{"formula": "double perovskite NiMoBa2O6", "case": "neutral Mo_Ni, 40 atoms per supercell", "xc": "DFT-HSE06", "remark": "not the ground state", "calculated widest gap in the density of states around EF [eV]": 1.607, "calculated energy gap between occupied and unoccupied states [eV]": 0.000, "total magnetization of the cell [μ_B]": 8, "largest on-site spin moment [μ_B]": 1.942}
{"formula": "Al3NP2", "sg": "P63mc", "case": "neutral V_Al (next to 4 P), 48 atoms per supercell", "xc": "PBE0", "calculated widest gap in the density of states around EF [eV]": 0.449, "calculated energy gap between occupied and unoccupied states [eV]": 0.000}
{"formula": "Y2SSe2", "sg": "Cmcm", "case": "neutral V_S, 30 atoms per supercell", "xc": "optPBE-vdW", "remark": "doubtful: the moment doesn't fit the electron count, so bands are partly filled on this k-mesh", "calculated widest gap in the density of states around EF [eV]": 0.328, "calculated energy gap between occupied and unoccupied states [eV]": 0.000}
{"formula": "ZnCuAgSiTe4", "sg": "I-4", "xc": "sX-LDA", "calculated widest gap in the density of states around EF [eV]": 0.754, "calculated energy gap between occupied and unoccupied states [eV]": 0.754}